## Y3Pt in Pnma, (100) surface, 7.0 Å film
SOGGA results
remark: doubtful: it includes the strain energy of another functional's geometry
surface energy σ: 1.15 J/m^2

## (101)-oriented SnHg2Rb2I4 surface in I4/mmm, 12.5 Å thick layer
rMS-RPBEl results
remark: doubtful: it includes the strain energy of another functional's geometry
surface energy σ: 0.01 J/m^2